Q: What does harmonic transition-state theory on RPBE//rev-vdW-DF2 give for the reaction cyclo[CH2CH2CHCHCH]* → CpH* + H* on Rh(111) (remark: the saddle is mainly another motion than the bond's breaking)?
A: The base-10 logarithm of the forward reaction rate constant in s⁻¹ at 200 °C is 8.9, the base-10 logarithm of the forward reaction rate constant in s⁻¹ at 300 °C is 9.6, the base-10 logarithm of the forward reaction rate constant in s⁻¹ at 400 °C is 10.0 and the lg(k<sub>rev</sub>/s⁻¹) at 300 °C, site-normalised, unit coverages is 6.8.

Task: estimate the PBE0-D3(BJ) result for the gas-phase reaction BiEt3 → BiHEt2 + C2H4 (remark: not checked against measurements).
Answer: one-step enthalpy of the transition state relative to the reactants at 298 K 215.3 kJ mol⁻¹ and Δ‡S (one step, 298 K, 1 bar) 5 J/(mol K)

Task: estimate the r²SCAN ΔSCF on r²SCAN+rVV10 geometries result for a surface O atom (bonded to 3 Cu, and to Hf of the adsorbate; 0.3 Å above the adsorbate-free surface's top heavy atom; one of 2 alike) beside the adsorbed product of the step HfCl4 → HfCl3* + Cl* on pristine Cu<sub>2</sub>O (111) facet (coverage 0.81 × 10¹⁴ cm⁻²) (remark: its lab check passed, but had no case like this; another termination may be more stable; the surface is metastable, as it has a lower form; the product may have lower forms).
Answer: O 1s CLS in the initial-state approximation, relative to the substrate peak -0.18 eV

Task: estimate the r²SCAN + Landauer transport result for interstitial N at the (112)[1-10] symmetric tilt grain boundary in C11b MoSi2 (solute coverage 1.22 atoms/nm²) (remark: this method missed its lab check on pure metals' clean boundaries; may not be converged; sensitive to the cell, as the crystal has few channels).
Answer: Δγ<sub>GB</sub> (specific resistance change from the clean GB) 18.7 fΩ m², area-normalized resistance 33.6 fΩ m², mean electron reflection probability 81.3 % and Landauer conductance divided by cross-sectional area 0.02423 ×10¹⁵ S/m²

Task: estimate the LAK + Boltzmann transport with a constant relaxation time result for Al<sub>2</sub>RhLi [Fm-3m] (geometry optimized at the r²SCAN level) (remark: the same calculation in r2SCAN missed its lab check on Hall coefficients for a constant mean free path).
Answer: 295 K ordinary Hall coeff. (low field, − for electrons, + for holes) 0.714 ×10⁻¹⁰ m³/C

Q: What does DFT-PBEsol give for Au<sub>3</sub>Hf [Pmmn] (r2SCAN cell and atomic positions, with b > c > a)?
A: The ⟨v<sub>F</sub>⟩ is 6.20 ×10⁵ m/s.

Task: estimate the DFT-PBEsol result for a 6-atom Ru cluster on Ti(0001) (lowest form found, unreacted with the surface) (remark: the same calculation in r2SCAN+rVV10 missed its lab check; includes a change of the slab's own moment; the program warned about an electronic state; the slab's magnetism may be an artefact).
Answer: E<sub>b</sub> = [n E<sub>adatom</sub>/slab − E<sub>cluster</sub>/slab − (n − 1) E<sub>slab</sub>]/n -0.06 eV

Q: What does rev-vdW-DF2 give for interstitial N in the Mo(110) subsurface (adsorbate density 10.7 N nm⁻² (6/cell), lowest-energy subsurface position of the weakest-bound atom for depths down to 2.15 Å, remaining adsorbates on the surface)?
A: The largest atomic displacement in the host lattice caused by all the cell's nitrogen atoms together is 0.79 angstrom and the energy needed to deform the host lattice to accommodate all N atoms in the cell is 2.48 eV.

Q: What does HSE06 band edges on the r²SCAN+rVV10 line-up give for a shorted capacitor of polar (Pca21) Hf0.5Zr0.5O2 (001) between W(110) electrodes (8 cation planes thick, ordered alloy, bcc W strained to fit the film, abrupt single-domain model, polarization counted from cubic fluorite, with 1/2 N added for each outermost cation at its top interface, polarized toward the top interface) (remark: this method missed its lab check)?
A: The φ<sub>Bn</sub> at the interface where P points from the electrode into the film is 2.04 eV, the φ<sub>Bn</sub> at the interface where P points from the film into the electrode is 2.27 eV, the hole Schottky barrier height with polarization pointing away from the interface is 3.74 eV and the depth of the valence-band maximum below the electrode Fermi level (P toward the interface) is 3.50 eV.

Task: estimate the PBEsol ΔSCF on r²SCAN+rVV10 geometries result for a Si atom (bonded to O and 3 C) of intact adsorbed SiMe3(OMe) on bare Cu(111) (coverage 1.14 per nm²) (remark: its lab check passed, but had no case like this; the hole is probably overscreened in this small cell).
Answer: E<sub>B</sub>(Si 2p3/2) (E<sub>F</sub> = 0, calibrated to one experimental line) 101.07 eV

Task: estimate the transition-state theory on optB88-vdW//r²SCAN+rVV10 (no better than guessing on published processes) result for the initial uptake of HfCl4 after the inhibitor (dimethylamino)trimethylsilane (100 Pa; a layer with a one-molecule gap in each cell wherever it stays, which leaves SiOCH with none) on adsorbate-free Cu(111) against model SiOCH (methylated a-SiO<sub>2</sub>, 2.8 Si-bound CH<sub>3</sub> and 1.4 OH per square nanometre) (precursor pressure of 10 Pa) (remark: r2SCAN+rVV10 missed its lab check on sticking probabilities; first steps on ideal surfaces, not a film's selectivity; one patch of a glass that a learned potential made; the limits are for a further step that takes 1 s or no time; the slab may have a lower form; this approach missed its lab check on selectivity).
Answer: lower bound on log10(r<sub>uptake</sub> on Cu(111) / r<sub>uptake</sub> on SiOCH) at 150 °C -8.0, lower bound on log10(r<sub>uptake</sub> on Cu(111) / r<sub>uptake</sub> on SiOCH) at 250 °C -9.0, lower bound on log10(r<sub>uptake</sub> on Cu(111) / r<sub>uptake</sub> on SiOCH) at 350 °C -9.5, orders of magnitude by which uptake on Cu(111) is faster than on SiOCH at 150 °C, upper limit 0.1, orders of magnitude by which uptake on Cu(111) is faster than on SiOCH at 250 °C, upper limit 0.5 and orders of magnitude by which uptake on Cu(111) is faster than on SiOCH at 350 °C, upper limit 1.0

Task: estimate the r²SCAN-D4//ωB97X-D3(BJ) result for the gas-phase dissociation FeCp(NH2) → Fe(NH2) + Cp (remark: not checked against measurements; a ground state's spin is unsure).
Answer: bond dissociation energy at 0 K 3.66 eV

Task: estimate the DFT-r2SCAN result for layered hexagonal GaN doped with 16.7 cat% Gd, held flat (ε<sub>xx</sub> = ε<sub>yy</sub> = -2% referred to the wurtzite phase's (0001) plane, one SQS realization, Ga<sub>40</sub>Gd<sub>8</sub>N<sub>48</sub>) (remark: not checked against measurements).
Answer: unit-cell edge length a 3.232 angstrom and cell parameter c 5.888 angstrom

Q: What does RPBE//rev-vdW-DF2 give for SiClF adsorbed on Si-terminated IrSi(011) (axes b < a < c) (remark: the same calculation in rev-vdW-DF2 missed its lab check)?
A: The energy of formation from HF(g), SiH<sub>4</sub>(g), HCl(g) and H<sub>2</sub>(g) is -2.78 eV.

Task: estimate the DFT-HSE06 result for interstitial H in loosely packed, low-density amorphous InGaZnO<sub>4</sub> (5.24 g/cm³) (168-atom supercell, sample 4, E<sub>F</sub> at the CBM, referenced to ½H<sub>2</sub>) (remark: a learned potential made the glass; the activation energy is too high, to judge by measurements).
Answer: formation plus migration energy for long-range diffusion, from the lowest-energy site, charge state +1 0.37 eV

Task: estimate the rev-vdW-DF2 result for formation of cyclo[CCCH<sub>2</sub>CH<sub>2</sub>CHCCH<sub>2</sub>CH]* and H* from cyclo[CCCH<sub>2</sub>CH<sub>2</sub>CCHCH<sub>2</sub>CH<sub>2</sub>]* on the Ir(211) facet (remark: not checked against measurements).
Answer: reaction energy at infinite separation of the adsorbed species -0.27 eV